First-principles data

At the vdW-DF-C09 level, the Cu_Ni defect (site 2 of 2) in TiCoNi6 (P4/mmm) (site fraction 1/24) shows a D(E) averaged from about 0.4 eV below to about 0.4 eV above E_F of 1.121 states/eV per atom, a spin polarisation in the vicinity of the Fermi level of -54.05 %, a net spin magnetization integrated over the cell of 13.08 μ_B and a largest on-site spin moment of 1.711 μ_B. According to r2SCAN meta-GGA, Ti2NbCo3 (Imma) has a D(E) averaged from about 0.4 eV below to about 0.4 eV above E_F of 0.730 states/eV per atom. According to DFT (PBEsol), the Cl_O defect in lithium nitrate (C2/c) (site fraction 1/18) (remark: doubtful: it relaxed to a cell whose proportions differ from the given one's by over 8%) has a net spin magnetization integrated over the cell of 1 μ_B and a largest on-site spin moment of 0.288 μ_B. According to HSE06 hybrid DFT, nickel titanium (P4/nmm) has a calculated E_g of 0.0 eV. In experiments on TiNi (phase not stated), the band gap is 0 eV (metallic, no gap). According to vdW-DF2, the neutral Y_Al defect in Y2ZnAl (P4/mmm) (simulation box of 32 atoms) has a D(E) averaged from about 0.4 eV below to about 0.4 eV above E_F of 0.881 states/eV per atom. According to r2SCAN meta-GGA, MgHf2Pt4Zn (R-3m) has a calculated E_g of 0.0 eV. At the r2SCAN meta-GGA level, BePbZn6S8 (Cm) shows a lattice parameter a of 25.52 Å, a b of 3.791 Å and a lattice constant c of 6.753 Å. At the MACE-MPA-0 (machine-learned potential) level, Zr5Se5O3 (Cm) shows a Θ_D (elastic) of 289.9 K. According to AM05, ordered GaAs0.4Sb0.6 (Cm) (remark: doubtful: it includes the strain energy of another functional's geometry) has a formation energy from the elements of -0.2 eV atom⁻¹. At the HSE06 hybrid DFT level, ordered Sn0.3Ge0.3Si0.4 (Cm) shows a calculated widest DOS gap near the Fermi level E_F of 0.576 eV and a calculated energy gap between occupied and unoccupied states of 0.576 eV. At the PBEsol0 level, the Ag_Cu defect in YCuSTe (R-3m) (x_Ag = 12.5%) shows a calculated widest DOS gap near the Fermi level E_F of 2.638 eV and a calculated energy gap between occupied and unoccupied states of 2.638 eV. At the r2SCAN+SOC level, the Hg_Au defect (site 4 of 7) in Au13Cu3 (Amm2) (site fraction 1/26) shows a D(E) averaged from about 0.4 eV below to about 0.4 eV above E_F of 0.278 states/eV per atom. At the r2SCAN+SOC level, the neutral Se_Pb defect (next to 4 Se and 1 Te) in Pb2Cd6Se5Te3 (P1) (relative to the pure elements, supercell of 32 atoms) (remark: doubtful: it includes the strain energy of another functional's geometry) shows an E_f of 1.5 eV. According to vdW-DF3-opt2, the (10-10) facet of BaTlSb (P6_3mc) (12.6 Å thick) has an EA of 3.1 eV. At the DFT (PBEsol) level, BaPtBiO6 (P312) shows a D(E) averaged from about 0.4 eV below to about 0.4 eV above E_F of 0.601 states/eV per atom. At the r2SCAN meta-GGA level, the neutral O_i defect in ordered Sn0.1Ge0.9 (Imm2) (simulation box of 30 atoms) shows a D(E) averaged from about 0.4 eV below to about 0.4 eV above E_F of 0.021 states/eV per atom.